DFT results

Crystal  Symmetry  Case  Method  Result
Ga6Te5Se  -  two-dimensional crystal  HSE06@PBE  theoretical band gap 2.17 eV
GaTi2  P6_3/mmc, No. 194  (10-10) slab, 7.8 Å film  GGA-PBEsol  mean distance to the closest neighbouring atom 2.572 Å; film thickness measured between the outermost atomic centers 6.458 Å; smallest interatomic separation 2.545 Å